First-principles data

orthorhombic BaMgS2 (Cmcm) was studied in DFT (PBEsol), where its formation enthalpy equals -1.79 eV atom⁻¹.
trigonal TiSi2O6 (P-31m) was studied in HSE06 hybrid DFT, where its formation enthalpy equals -2.86 eV atom⁻¹.
tetragonal NbNiGe (P4/nmm) was studied in WC (remark: doubtful: it includes the strain energy of another functional's geometry), where its formation enthalpy equals -0.51 eV atom⁻¹.
orthorhombic IrRh3 (Pmmm) was studied in DFT-LDA, where its formation enthalpy equals -0.01 eV atom⁻¹.
cubic PdTl2Br6 (Fm-3m) was studied in DFT (PBEsol), where its formation enthalpy equals -0.68 eV atom⁻¹.
Within LAK, trigonal TiMo3Se2Te6 (P3m1) (remark: doubtful: it includes the strain energy of another functional's geometry) is found to have a formation enthalpy of -0.41 eV atom⁻¹.
Within HSE06 hybrid DFT, tetragonal TiNbIr6 (P4/mmm) is found to have a formation enthalpy of -0.84 eV atom⁻¹.
Within rVV10, trigonal La2H2ClI3 (P3m1) is found to have a formation enthalpy of -1.70 eV atom⁻¹.
SrSn2 (I41/amd) was studied in DFT-LDA, where its formation enthalpy equals -0.50 eV atom⁻¹.
Within PET-OMAD-S (machine-learned potential), triclinic BeAg2SnTe3Se (P1) is found to have a formation enthalpy of -0.18 eV atom⁻¹.
rhombohedral NaSc2BiO6 (R3) was studied in MACE-MPA-0 (machine-learned potential), where its formation enthalpy equals -2.47 eV atom⁻¹.
Within PBEsol+D3(BJ), monoclinic ordered Mg0.5Zn0.5Te0.25S0.75 (Cm) (remark: doubtful: it includes the strain energy of another functional's geometry) is found to have a formation enthalpy of -0.96 eV atom⁻¹.
cubic MgTiAuLi (F-43m) was studied in TM, where its formation enthalpy equals -0.25 eV atom⁻¹.
orthorhombic Mg2NiN2 (Fmmm) was studied in optB88-vdW (remark: doubtful: it includes the strain energy of another functional's geometry), where its formation enthalpy equals -0.73 eV atom⁻¹.
rhombohedral Ca2Pt3Sb (R-3m) was studied in PBEsol+SOC (remark: doubtful: it includes the strain energy of another functional's geometry), where its formation enthalpy equals -0.86 eV atom⁻¹.
Within HSE06 hybrid DFT, orthorhombic W2CuRuIr2Rh2 (C222) is found to have a formation enthalpy of -0.21 eV atom⁻¹.
Within DFT (PBEsol), tetragonal CaPdPtGa2 (I-4m2) is found to have a formation enthalpy of -0.78 eV atom⁻¹.
MgSc2Hf (P4/mmm) was studied in MS1, where its formation enthalpy equals -0.03 eV atom⁻¹.
tetragonal GaAl6BN8 (P-4m2) was studied in DFT (PBEsol), where its formation enthalpy equals -1.27 eV atom⁻¹.
orthorhombic LaMoN3 (Pmc21) was studied in WC (remark: doubtful: it relaxed to a cell whose proportions differ from the given one's by over 8%), where its formation enthalpy equals -1.24 eV atom⁻¹.
Within HSE06 hybrid DFT, tetragonal Fe4RuIrAl6 (I4/mmm) (remark: doubtful) is found to have a formation enthalpy of -0.44 eV atom⁻¹.
orthorhombic TiRu2RhAl2 (Cmmm) was studied in DFT (PBEsol), where its formation enthalpy equals -0.84 eV atom⁻¹.
Within HSE06 hybrid DFT, rhombohedral RbOsF6 (R-3) is found to have a formation enthalpy of -2.31 eV atom⁻¹.
tetragonal CaHf2Pt2 (I4/mmm) was studied in PET-OMat-S (machine-learned potential), where its formation enthalpy equals -0.88 eV atom⁻¹.
orthorhombic Na2SnBr4 (Cmmm) was studied in MACE-MPA-0 (machine-learned potential), where its formation enthalpy equals -1.39 eV atom⁻¹.
LaIr2Al3 (P6/mmm) was studied in DFT (PBEsol), where its formation enthalpy equals -0.74 eV atom⁻¹.
Pb4CoCuAg2N2 (I4/mmm) was studied in BEEF-vdW, where its formation enthalpy equals 0.33 eV atom⁻¹.
trigonal LiYS2 (P-3m1) was studied in SevenNet-0 (machine-learned potential), where its formation enthalpy equals -1.81 eV atom⁻¹.
tetragonal ordered Zr4Zn0.5Cd0.5Ga (P422) was studied in PET-OMAD-S (machine-learned potential), where its formation enthalpy equals -0.29 eV atom⁻¹.
Within HSE06 hybrid DFT, cubic ordered Hf0.75Zr0.25 (Pm-3m) is found to have a formation enthalpy of 0.11 eV atom⁻¹.
triclinic MgSb4O8 (P-1) was studied in r2SCAN meta-GGA, where its formation enthalpy equals -1.47 eV atom⁻¹.
cubic ordered BaSi0.5Ge0.5O3 (Fm-3m) was studied in RPA@r²SCAN, where its formation enthalpy equals -2.59 eV atom⁻¹.